crystal  space group  case  functional  remark  substitutional energy [eV]
ZrTiTe3  P-1  Se substituting for Te (4-fold site), 1 in 18  DFT (PBEsol)  -  -0.67
TaZn$_{7}$  Fm-3m  aluminum-for-zinc substitution (next to 12 Zn), 1-in-28 replacement  r2SCAN meta-GGA  -  -0.01
AgCdAlTe3  Cm  Co substituting for Al, 1 in 6  HSE06 hybrid DFT  -  1.04
AgCuInGaSe4  I-4  Pb substituting for Cu, 1 in 4  r2SCAN+rVV10+SOC  doubtful: it includes the strain energy of another functional's geometry  1.55
kesterite copper zinc tin sulfide  -  scandium-for-zinc substitution, 1-in-4 replacement  r2SCAN meta-GGA  -  -1.51
Hf$_{2}$O  Pnnm  selenium-for-oxygen substitution, 1-in-8 replacement  HSE06 hybrid DFT  -  4.73
A15 V$_{3}$Ir  -  germanium-for-iridium substitution, 1-in-8 replacement  BLYP  doubtful: it includes the strain energy of another functional's geometry  1.42
GeSiN2O  Pc  Cl substituting for O (next to 1 Ge and 1 Si), 1 in 8  r2SCAN+D3(BJ)  doubtful: it includes the strain energy of another functional's geometry  4.89
Cd3Hg2Te5  Cm  P substituting for Te (site 2 of 5), 1 in 15  HSE06 hybrid DFT  doubtful: it includes the strain energy of another functional's geometry  1.86
AgAlSnSe4  Imma  Sb substituting for Se (next to 1 Ag, 2 Al and 1 Sn), 1 in 16  HSE06 hybrid DFT  doubtful: it includes the strain energy of another functional's geometry  2.27
Ti$_{3}$Si  Cmcm  aluminum-for-silicon substitution, 1-in-8 replacement  DFT (PBEsol)  -  1.03
BeHgS$_{2}$  I-42d  silver-for-beryllium substitution, 1-in-8 replacement  r2SCAN meta-GGA  -  3.20
ScZn2Ga2  I4/mmm  Si substituting for Ga, 1 in 10  GAM  doubtful: it includes the strain energy of another functional's geometry  0.11
W$_{3}$MoS$_{3}$Te$_{5}$  P1  antimony-for-sulfur substitution (site 3 of 3), 1-in-6 replacement  HSE06 hybrid DFT  doubtful: it includes the strain energy of another functional's geometry  2.13
K$_{2}$Mg$_{2}$AsBi  P4mm  calcium-for-magnesium substitution, 1-in-8 replacement  MACE-MPA-0 (machine-learned potential)  -  -0.58
Sn$_{3}$Ge$_{2}$  C2  antimony-for-tin substitution (site 1 of 6), 1-in-18 replacement  vdW-DF3-opt1  doubtful: it includes the strain energy of another functional's geometry  0.32
Mg$_{2}$Ag$_{3}$Cd$_{3}$  P-6m2  gold-for-cadmium substitution, 1-in-9 replacement  DFT (PBEsol)  -  -0.66
Pt2Ge  P31m  Cd substituting for Pt (10-fold site), 1 in 18  DFT (PBEsol)  -  1.02
cadmium germanium diphosphide chalcopyrite  -  fluorine-for-phosphorus substitution, 1-in-16 replacement  HSE06 hybrid DFT  doubtful: it includes the strain energy of another functional's geometry  -1.05
La$_{5}$Zn$_{3}$  P4/mmm  aluminum-for-zinc substitution (site 1 of 2), 1-in-12 replacement  r2SCAN meta-GGA  doubtful  -0.07
trizinc diantimonide  P-1  tellurium-for-antimony substitution (site 2 of 2), 1-in-12 replacement  vdW-DF3-opt1  doubtful: it includes the strain energy of another functional's geometry  0.06
NiAu3  C2/m  Mn substituting for Ni, 1 in 8  r2SCAN meta-GGA  doubtful: it includes the strain energy of another functional's geometry  -1.26
Sn$_{3}$PtS$_{7}$Te  R3m  chromium-for-platinum substitution, 1-in-4 replacement  SevenNet-0 (machine-learned potential)  -  -1.15
Rb2VCl5Br  I4mm  Cr substituting for V, 1 in 4  DFT (PBEsol)  -  0.94